DFT results

At the DFT-LDA level, HfZr2Pd (P4/mmm) (remark: doubtful) shows a mean magnitude of the group velocity on the Fermi surface of 3.533 10⁵ m/s. At the DFT-LDA level, Ga4AlN4As (I-4m2) (at 10 GPa) shows a theoretical electronic band gap of 0.00 eV. According to HSE06 hybrid DFT, Mn2FeSn (F-43m) (remark: without LO-TO splitting) has a highest phonon wavenumber at q = 0 (without LO–TO splitting) of 196 cm⁻¹. According to DFT (PBEsol), AlSiAs (Cm) (remark: doubtful) has a static dielectric constant ε_0 of 12.5. According to SevenNet-l3i5 (machine-learned potential), Ti3NbMoAl3 (P4mm) (remark: doubtful: it relaxed to a cell whose proportions differ from the given one's by over 8%; without LO-TO splitting) has a highest phonon wavenumber at q = 0 (without LO–TO splitting) of 329 cm⁻¹. According to r2SCAN meta-GGA, CuAg2Pd (I4/mmm) (remark: without LO-TO splitting) has a highest phonon wavenumber at q = 0 (without LO–TO splitting) of 199 cm⁻¹. At the PET-OMAD-S (machine-learned potential) level, Ti6PtPd (Pm-3) shows a polycrystalline longitudinal sound velocity of 5.364 km/s, a transverse sound velocity v_t of the polycrystalline aggregate of 2.845 km/s and a Debye temperature from elastic wave velocities of 379.7 K. According to r2SCAN meta-GGA, NaTaO3 (R3c) has a highest Γ-point phonon frequency of the simulation cell of 953.7 cm⁻¹. According to vdW-DF3-opt2, ordered Hg0.5Zn0.5Se0.5Te0.5 (I212121) (at 8 GPa) (remark: doubtful: the gap is so narrow that the bands may be crossed or inverted) has a theoretical electronic band gap of 0.14 eV. According to DFT (PBEsol), ordered Cd0.625Hg0.375S (P3m1) (remark: without LO-TO splitting) has a highest phonon wavenumber at q = 0 (without LO–TO splitting) of 292 cm⁻¹. According to HSE06 hybrid DFT, AlB2-type CaSi2 (at 5 GPa) has a DOS near E_F (about ±0.2 eV) of 0.438 states/eV per atom and a mean magnitude of the group velocity on the Fermi surface of 6.549 10⁵ m/s. According to DFT (PBEsol), PbHg2MgTeS3 (P1) has a Hill-averaged shear modulus G_H of 10.87 GPa, a VRH Young's modulus of 29.00 GPa, a highest Γ-point phonon frequency of the simulation cell of 353.9 cm⁻¹, a ν_H of 0.334, a polycrystalline longitudinal sound velocity of 2.597 km/s and a transverse sound velocity v_t of the polycrystalline aggregate of 1.297 km/s.